{"formula": "diamond cubic Si", "sg": "Fd-3m, cubic", "case": "Au–In defect pair (AuSi–InSi), net magnetization 2 μB (q = 0), 1 μB (q = -1)", "xc": "DD-r²SCAN", "remark": "the spin is unsure; such values missed their lab check", "vertical emission energy for radiative capture of an electron by the defect in charge state 0 [eV]": 0.37, "E_opt (vertical), electron photoionization to the conduction band from charge -1 [eV]": 0.63, "vertical emission energy for radiative capture of a hole by the defect in charge state -1 [eV]": 0.52, "vertical optical ionization energy, hole to the valence band, initial charge state 0 [eV]": 0.78}
{"formula": "monoclinic HfO2", "sg": "P21/c", "case": "interstitial B, net spin 1 μB at charge 0 and 0 μB at charge -1", "xc": "DD-r²SCAN", "remark": "one charge is never the lowest (negative U); the host also self-traps holes; such values missed their lab check", "vertical emission energy for radiative capture of a hole by the defect in charge state -1 [eV]": 3.71, "vertical optical ionization energy, hole to the valence band, initial charge state 0 [eV]": 6.54}
{"formula": "wurtzite AlN", "sg": "P63mc", "case": "Y on Al's site next to a vacancy of Al, net spin 2 μB at charge +1 and 3 μB at charge 0, in a metastable form at charge 0", "xc": "HSE06", "remark": "the same atoms are lower as another defect; a lower electronic state was found; such energies were too low in their lab check", "vertical emission energy for radiative capture of an electron by the defect in charge state +1 [eV]": 1.10, "E_opt (vertical), electron photoionization to the conduction band from charge 0 [eV]": 3.48, "vertical emission energy for radiative capture of a hole by the defect in charge state 0 [eV]": 2.11, "vertical optical ionization energy, hole to the valence band, initial charge state +1 [eV]": 4.49}
{"formula": "alpha-quartz SiO2", "sg": "P3221", "case": "Au on Si's site, net spin 1 μB at charge 0 and 0 μB at charge -1", "xc": "DD-r²SCAN", "remark": "such values missed their lab check", "vertical emission energy for radiative capture of an electron by the defect in charge state 0 [eV]": 5.92, "E_opt (vertical), electron photoionization to the conduction band from charge -1 [eV]": 8.09, "vertical emission energy for radiative capture of a hole by the defect in charge state -1 [eV]": 2.49, "vertical optical ionization energy, hole to the valence band, initial charge state 0 [eV]": 4.66}
{"formula": "wurtzite GaN", "case": "As substituting for N (AsN), net magnetization 1 μB (q = +1), 0 μB (q = 0)", "xc": "HISS", "remark": "such values missed their lab check", "vertical emission energy for radiative capture of an electron by the defect in charge state +1 [eV]": 2.84, "E_opt (vertical), electron photoionization to the conduction band from charge 0 [eV]": 3.93, "vertical emission energy for radiative capture of a hole by the defect in charge state 0 [eV]": 0.13, "vertical optical ionization energy, hole to the valence band, initial charge state +1 [eV]": 1.22}
{"formula": "β-Si3N4", "case": "Os substituting for Si (OsSi), net magnetization 0 μB (q = 0), 1 μB (q = -1)", "xc": "HSE06", "remark": "such energies were too low in their lab check", "vertical emission energy for radiative capture of an electron by the defect in charge state 0 [eV]": 1.53, "E_opt (vertical), electron photoionization to the conduction band from charge -1 [eV]": 3.16, "vertical emission energy for radiative capture of a hole by the defect in charge state -1 [eV]": 2.60, "vertical optical ionization energy, hole to the valence band, initial charge state 0 [eV]": 4.24}
{"formula": "monoclinic ZrO2", "sg": "P2_1/c, monoclinic", "case": "Co substituting for Zr (CoZr), net magnetization 4 μB (q = -1), 3 μB (q = -2)", "xc": "r²SCAN", "remark": "the host also self-traps holes; such energies were too low in their lab check", "vertical emission energy for radiative capture of a hole by the defect in charge state -2 [eV]": 0.95, "vertical optical ionization energy, hole to the valence band, initial charge state -1 [eV]": 2.58}
{"formula": "β-Ga2O3", "sg": "C2/m", "case": "vacancy of Ga, on the Ga site with 4 O neighbours at a mean 1.84 Å, net spin 1 μB at charge -2 and 0 μB at charge -3, in a metastable form at charge -2", "xc": "HSE06", "remark": "one charge is never the lowest (negative U); the host also self-traps holes; such energies were too low in their lab check", "vertical emission energy for radiative capture of a hole by the defect in charge state -3 [eV]": 0.92, "vertical optical ionization energy, hole to the valence band, initial charge state -2 [eV]": 3.28}